First-principles data

compound, symmetry, case, theory, remark, result
clean Si(001)-(2×1) surface, -, "band of the rock of SiH2 bonded to two Ge (one mode per cell) at the reacting site after the step SiH2(g) → SiH2* (at neighbouring atoms of two dimers in one row (bare Ge and bare Ge)), 2.4 nm² surface cell", r2SCAN+rVV10, the product may have lower forms, harmonic wavenumber 401 cm-1; harmonic wavenumber with D in place of H 314 cm-1
defective TiO₂ (structure type α-PbO₂) with 1 O missing and 2 Ti substituted by Bi in 8 f.u., -, "most favorable arrangement found, no external stress", PBEsol, the same calculation in r2SCAN+rVV10 missed its lab check; the α-PbO2-type cell is probably only metastable; the α-PbO2-type cell is partly reconstructed; these methods wrongly put other TiO2 phases below rutile; the α-PbO2-type cell's phonons weren't tested, energy relative to the rutile phase -100.8 meV per formula unit
amorphous In-Ga-Zn oxide (In:Ga:Zn = 10:1:1), -, "O atom (bonded to 3 In and 1 Ga; 2.97 Å from the defect) at interstitial H (charge -1; as a hydroxyl; nearest metals In at 2.6 Å, In at 2.7 Å, In at 2.7 Å, In at 2.8 Å and In at 2.9 Å)", r2SCAN, "such values missed their lab check; a learned potential made the glass; it may ionize in a larger cell; metals trap two of the electrons, and in HSE06 such forms are almost never as stable as charge +1", quadrupole coupling C_Q of ¹⁷O -2.39 MHz; field-gradient asymmetry η 0.81
(100)-oriented TiO₂/SiO₂ superlattice in the rutile structure, -, "2 and 2 cation planes in turn, stress-free, space group Pmn21, the ideal rutile cell's axes", PBEsol, the same calculation in r2SCAN+rVV10 missed its lab check; undoped rutile TiO2 comes out much too soft, soft-mode frequency along a 290 cm-1; soft-mode frequency along b 258 cm-1; soft-mode frequency along c 135 cm-1; soft-mode share of the ionic permittivity along a 0.54; soft-mode share of the ionic permittivity along b 0.46; soft-mode share of the ionic permittivity along c 0.71
wurtzite AlN doped with 25% Nd on the cation sites, -, "cell and ions relaxed to zero stress, single Al₃₆Nd₁₂N₄₈ SQS cell", HSE06, this method missed its lab check; 4f levels left out, theoretical band gap (counting any defect levels) 3.47 eV
non-crystalline Si₃N₄ with 4.3 surface NH₂ and 4.3 surface NH per square nanometer, -, "RuO4 adsorbed on a full inhibitor layer of butanal (bound by butanal → C4H8O*; 0.9 per nm²), surface cell area 1.16 nm²", optB88-vdW//r2SCAN+rVV10, not checked against measurements; one patch of a glass that a learned potential made; the slab has a lower form, molecular adsorption energy (negative if bound) -0.83 eV
gas-phase dissociation CoCp(PH3) → CoCp + PH3, -, -, PBE0-D3(BJ)//ωB97X-D3(BJ), not checked against measurements, bond dissociation energy at 0 K 1.61 eV
InGaZnO4, P2/m, "vacancy of In next to a vacancy of O, Ga and Zn ordered in rows, charge 0, spin 1/2, on the In site with 6 O at a mean 2.19 Å and the O site with 3 In and 1 Zn at a mean 2.12 Å, about Cs symmetry, nucleus: O with 1 Zn at 2.02 Å and 2 In at 2.22 Å, with the most spin", r2SCAN on HSE06 geometries, -, quadrupole coupling eQVzz/h of ¹⁷O -12.3 MHz; net spin on the atom (in its Voronoi cell) 0.801 electrons
amorphous In-Ga-Zn oxide (In:Ga:Zn = 5:1:6), -, "Zn atom (neighbours O at 1.96, 1.97, 2.14, 2.14 and 2.15 Å; nearest metal Zn at 2.85 Å; 4.08 Å from the defect) at interstitial H (charge 0; as H on metal; nearest metals Zn at 1.7 Å, Zn at 1.7 Å, In at 3.0 Å, Ga at 3.3 Å and Zn at 3.7 Å)", r2SCAN, a learned potential made the glass; the structure isn't a minimum in HSE06; the isotropic part lacks core polarization; this form is never the stable one in HSE06, isotropic ⁶⁷Zn hyperfine coupling -13.8 MHz; principal ⁶⁷Zn hyperfine value (smallest in size) -10.7 MHz; principal ⁶⁷Zn hyperfine value (middle in size) -13.1 MHz; principal ⁶⁷Zn hyperfine value (largest in size) -17.5 MHz
gallium(III) nitride, -, "Li_Ga–Ge_Ga, charge -1, Cs symmetry, local vibrational mode: the 7th highest of 8, in a phonon gap", r2SCAN, -, share of the mode's kinetic energy (on the defect's Li) 0.41; share of the mode's kinetic energy (on an N 2.08 Å from the defect's Li) 0.23; share of the mode's kinetic energy (on a nearby Ge) 0.06; share of the mode's kinetic energy (on an N 2.02 Å from the defect's Li) 0.04; angle of the motion from the c axis (for the defect's Li) 65 degrees
TeBr₃ + Br channel of gas-phase TeBr₄ dissociation, -, -, B2GP-PLYP-D3(BJ)//ωB97X-D3(BJ), not checked against measurements, bond dissociation energy at 0 K 1.82 eV
scission of surface-bound BH₂OH into surface-bound BH₂ and OH on Mo(321), -, -, harmonic transition-state theory on optB88-vdW//rev-vdW-DF2, the same calculation in rev-vdW-DF2 missed its lab check on barriers, "log10 of the forward rate constant in s⁻¹ (200 °C) 10.2; log10 of the forward rate constant in s⁻¹ (300 °C) 10.7; log10 of the forward rate constant in s⁻¹ (400 °C) 11.1; log10 of the backward rate constant in s⁻¹ (300 °C, per site at unit coverages) 1.2; log10 of the reaction probability per collision from the gas (300 °C) 0.0"
amorphous oxide with a metal composition of In:Ga:Zn = 3:1:2, -, "In atom (bonded to 6 O; to 5 O without the defect; 2.64 Å from the defect) at interstitial H (charge +1; as a hydroxyl; nearest metals In at 2.6 Å, In at 2.6 Å, In at 2.7 Å, Ga at 2.8 Å and Ga at 2.9 Å)", LAK on r2SCAN geometries, "such values missed their lab check, which had only other elements; a learned potential made the glass", quadrupole coupling C_Q of ¹¹⁵In 158 MHz
oxygen vacancy near the a-HfO₂/a-InGaZn₄O₇ interface, -, "1.8 Å into the amorphous InGaZn4O7 from interface 1, total charge +2, reaction: H in the O vacancy + H on a nearby anion → the vacancy + H2", HISS, one path at one site in one model; not checked against measurements, reverse barrier 0.24 eV
reaction TiH(N(CH3)2)2Cl* + H* → Ti(N(CH3)2)2Cl* + H2* on Al-terminated γ-TiAl(110), -, -, rev-vdW-DF2, "this method missed its lab check; the saddle is only one stage's, and another may be higher; DFT didn't follow the whole path", activation barrier from the separately adsorbed reactants 1.37 eV
gallium(III) phosphide, F-43m, "He in an interstitial site at the intrinsic (111) stacking fault, net charge 0, measured from its minimum-energy position in the bulk", PBEsol on rescaled r2SCAN geometries (VASP), not checked against measurements, "site energy (1.7 Å from the fault's middle towards the anion face, beside 3 Ga and 3 P) -0.206 eV"